AlB3N4 (space group P-6m2, hexagonal), 4 GPa by rVV10 → theoretical band gap 3.3 eV
Hf2ZrTiO8 (space group R3m, rhombohedral), 4 GPa by GGA-PBE → average volume per atom 10 A^3/atom